First-principles data

## Cu (111), bare, reaction EtOH → C2H5O* + H* (by C-H scission; EtOH = ethanol), 0.88 nm² cell
RPBE//r2SCAN+rVV10 results
remark: not checked against measurements
reaction energy to the adsorbed products relative to the separated reactants (annealed surface): 1.44 eV

## amorphous Al2O3 with 7.2 OH per nm², carrying the product of Mo(cht)(CO)3 → Mo(cht)(CO)2* + CO, reaction Mo(cht)(CO)2* + H2 → Mo(cht)(CO)(H2)* + CO, 1.11 nm² cell
optB88-vdW//r2SCAN+rVV10 results
remark: not checked against measurements; one patch of a glass that a learned potential made; the slab has a lower form
reaction energy from the separated reactants to the adsorbed products: 1.07 eV
ΔE, separated reactants → separated products: 1.37 eV
desorption energy of the gaseous by-product: 0.30 eV

## Si0.5Ge0.5(100)-(2×1), with one H on each dimer atom, reaction PCl3 → PCl2* + Cl* (opening one of the surface's Si-Ge bonds), 1.22 nm² cell
rev-vdW-DF2//r2SCAN+rVV10 results
remark: not checked against measurements; one random arrangement of the alloy
reaction energy to the adsorbed products relative to the separated reactants (annealed surface): -0.87 eV

## NH2/NH-terminated amorphous Si3N4 (4.3 NH2/nm², 4.3 NH/nm²), reaction [C4H7O2]* + Ru(tmm)(CO)3 → [C4H7O2]Ru(tmm)(CO)2* + CO (Ru(tmm)(CO)3 = tricarbonyl(trimethylenemethane)ruthenium) at a full inhibitor layer of butanoic acid (bound by nPrCOOH + NH2* → C4H7O2* + NH3; 4.3 per nm²), less one molecule per cell,, 1.16 nm² cell
r2SCAN+rVV10 results
remark: not checked against measurements; its edge-sharing tetrahedra may be unusually reactive; one patch of a glass that a learned potential made; the slab has a lower form
reaction energy from the separated reactants to the adsorbed products: 1.27 eV
ΔE, separated reactants → separated products: 1.34 eV

## *CH3C(O)CHCHCHCHCH + *O → *CH2C(O)CHCHCHCHCH + *OH on Mo(110)
RPBE//rev-vdW-DF2 results
remark: not checked against measurements
ΔrE for separately adsorbed species: 0.67 eV

## hydroxylated m-ZrO2(-111), bridging OH coverage 4.5 nm⁻², reaction MoCl5 → MoCl4* + Cl* at a full inhibitor layer of bis(dimethylamino)dimethylsilane (bound by SiMe2(NMe2)2 + H* → SiC4H12N* + C2H7N; 2.3 per nm²), less one molecule per cell,, 1.33 nm² cell
r2SCAN+rVV10 results
remark: not checked against measurements; in the adsorbed product the ligand only bridges to the surface; other bonds change too
reaction energy from the separated reactants to the adsorbed products: -3.43 eV

## dissociation step *B2 → 2 *B on the (110) facet of CoAl terminated by both Al and Co
optB88-vdW//rev-vdW-DF2 results
remark: not checked against measurements; the surface itself rearranges
ΔrE for separately adsorbed species: -0.90 eV

## reaction IrCp(CO)2* + H* → Ir(CO)2* + CpH* on Al/Ir-terminated IrAl(110)
optB88-vdW//rev-vdW-DF2 results
remark: this method puts whole depositions too far uphill
ΔrE for separately adsorbed species: -0.31 eV